Computed values

formula  symmetry  system  observed  functional  remark  result
PdAl₂  No. 225  Mn incorporated on the Al sublattice, sublattice concentration 1/32  -  HSE06  -  spin polarisation in the vicinity of the Fermi level -0.07 %; net spin magnetic moment per cell 4.629 Bohr magnetons; largest local magnetic moment (spin contribution) 4.453 Bohr magnetons
La₈As₅S₃  No. 166  neutral As vacancy (site 2 of 3), 32-atom supercell, referenced to the pure elements  -  r2SCAN+D3(BJ)-ATM+SOC  doubtful: it includes the strain energy of another functional's geometry  defect formation enthalpy ΔHf 4.44 eV
CoNiCu₅  No. 15  -  -  PBEsol  -  ΔHf 0.10 eV per atom
t-HfO₂  -  W incorporated on the Hf sublattice, x_W = 25%  -  WC  -  net spin magnetic moment per cell 2 Bohr magnetons; largest local magnetic moment (spin contribution) 1.417 Bohr magnetons
gamma-InSe  No. 160  -  hole mass = 0.17 m_e (γ, along c, photoluminescence)  SCAN+rVV10  -  orientationally averaged effective hole mass (harmonic average) 0.218 m_e
AlBrI₂  No. 8  neutral I vacancy (2-fold site), 36-atom supercell  -  optPBE-vdW  -  net spin magnetic moment per cell 0.999 Bohr magnetons; largest local magnetic moment (spin contribution) 0.093 Bohr magnetons
Ba3Ir4Ge16  Fmmm  Sr substituting for Ba (18-fold site), 1 in 6  -  r2SCAN  -  substitution energy E_sub 0.30 eV
RhCoCu2Al6  P3m1  neutral Rh-on-Al antisite (next to 6 Al, 3 Co, 1 Cu and 1 Rh), 30-atom cell  -  HISS  -  density of states within about 0.4 eV of the Fermi energy 0.308 states/eV per atom
Ba₈RhAu₂Cu  No. 10  neutral Au vacancy, 24-atom supercell  -  PBEsol  -  density of states within about 0.4 eV of the Fermi energy 0.770 states/eV per atom
FeNiAu2  P4mm  Ag substituting for Ni, 1 in 8  -  HSE06  -  density of states within about 0.4 eV of the Fermi energy 0.306 states/eV per atom; spin polarisation in the vicinity of the Fermi level -27.07 %; net spin magnetic moment per cell 31.52 Bohr magnetons; largest local magnetic moment (spin contribution) 3.428 Bohr magnetons
Hf₂TiSiO₈  No. 119  Al incorporated on the Si sublattice, sublattice concentration 1/4  -  HSE06  doubtful: it includes the strain energy of another functional's geometry  substitution energy E_sub 3.42 eV
SrTi₂Nb₂O₆  No. 65  Cl incorporated on the O sublattice (3-fold site), sublattice concentration 1/18  -  AM05  -  computed HOMO-LUMO gap 0.000 eV
graphite (C)  No. 194  substitutional Cl impurity (site 2 of 2), x_Cl = 6.25%  -  PBEsol  -  computed HOMO-LUMO gap 0.000 eV
RuSe₂  No. 12  Nb incorporated on the Ru sublattice, sublattice concentration 1/12  -  r2SCAN+D3(BJ)  -  lattice parameter a 12.62 Å; unit cell dimension b 3.572 Å; c-axis length 5.800 Å; mean distance between the dopant and its 8 nearest neighbours 2.668 Å; relative change in volume per atom -0.284 %
AuSbS₂  No. 2  -  -  PET-MAD-S 1.6 (machine-learned potential)  without LO-TO splitting  top zone-centre optical mode 399 cm⁻¹
RbAuC₂  No. 123  (110) surface plane, 15.8 Å thick film  -  optB88-vdW  doubtful: it includes the strain energy of another functional's geometry  surface formation energy 0.24 J/m2
Al₂YBiO₆  No. 8  -  -  revTPSS  -  computed energy band gap 2.73 eV
UPd₂Ga  No. 62  -  -  PBEsol+SOC  -  density of states within about 0.4 eV of the Fermi energy 1.641 states/eV per atom; largest local magnetic moment (spin contribution) 1.677 Bohr magnetons; largest magnitude of the atomic orbital moment μL 2.439 Bohr magnetons
Au₂CuSn₃  No. 12  (100) surface plane, 6.5 Å thick film  -  r2SCAN  doubtful  vacuum work function 4.51 eV
Mo₂Re₂S₇Se  No. 6  -  -  BEEF-vdW  -  density of states within about 0.4 eV of the Fermi energy 0.434 states/eV per atom
IrSn₂  No. 225  Bi incorporated on the Sn sublattice, sublattice concentration 1/16  -  AM05  -  density of states within about 0.4 eV of the Fermi energy 0.437 states/eV per atom
LaAuCu2  -  (11-20) film, about 9 Å thick (on the ordered crystal's own axes), with Ag for the outermost Au  -  EV93  -  vacuum work function 3.11 eV
SrRuO₃  No. 74  -  SrRuO3 (orthorhombic): saturation moment per atom = 0.28 μB (low temperature)  r2SCAN  -  magnetic moment per atom 0.40 μ_B/atom
fcc Zr  -  (110) surface plane, 14.2 Å thick film  -  r2SCAN  -  mean nearest-neighbour distance 3.117 Å; vertical distance between the film's topmost and bottommost nuclei 12.54 Å; minimum distance between any two atoms 3.069 Å